compound  symmetry  system  functional  remark  EFS(NH3 dissociation, adjacent fragments, r²SCAN) [eV]
TiTaC2 (titanium tantalum carbide)  R-3m  (10-14) surface plane  DFT-r2SCAN  on (10−14), N next to Ta, H to C  -0.15
L21 Co2VAl  -  (1 1 0) surface plane  DFT-r2SCAN  on (110), next to Co and V  -1.52
CrB-type NbB  -  (1 1 1) surface plane  DFT-r2SCAN  on (111), N next to Nb, H to B and Nb  -1.78
TiNbN2 (titanium niobium nitride)  P4/mmm  (1 1 0) surface plane  DFT-r2SCAN  on (110), N next to Nb, H to N  -0.14
Li3Ca2  Fdd2  (111) surface  DFT-r2SCAN  on the Li2Ca side of (111), next to Ca and Li  -2.01
Ta6Cr3Co3C2  Imm2  (101) surface  DFT-r2SCAN  on the TaCo side of (101), next to Co and Ta  -2.36
intermetallic MnCo3Ga4  P4/mmm  (1 1 2) surface plane  DFT-r2SCAN  on (112), N next to Ga and Mn, H to Co and Mn  -0.65
Eu2Si (europium silicide)  Pnma  (0 0 1) surface plane  DFT-r2SCAN  on (001), N next to Eu, H to Eu and Si  -1.51
Sr2Zn5Si3 (strontium zinc silicide)  P4mm  (1 0 1) surface plane  DFT-r2SCAN  on the second side of (101), N next to Sr, H to Si  -0.87
La6P5 (lanthanum phosphide)  C2/m  (1 3 1) surface plane  DFT-r2SCAN  on (131), next to La  -1.38
Gd3AlC  Pm-3m  (100) surface  DFT-r2SCAN  on the Gd2C side of (100), N next to Gd, H to C  -1.72
Ba2In7Ge  P-4m2  (112) surface  DFT-r2SCAN  on (112), N next to Ba and In, H to Ge  0.10
intermetallic Hf2Cu2Ga3  Cmcm  (1 1 2) surface plane  DFT-r2SCAN  on (112), next to Cu and Hf  -1.88
Sc3Ge7 (scandium germanide)  Cmmm  (0 1 0) surface plane  DFT-r2SCAN  on the Sc side of (010), next to Sc  -0.82
intermetallic HfTi4Bi4  I4/m  (1 1 0) surface plane  DFT-r2SCAN  on (110), next to Ti  -0.43
Ti3InB  Pm-3m  (100) surface  DFT-r2SCAN  on the Ti2B side of (100), N next to Ti, H to B and Ti  -1.97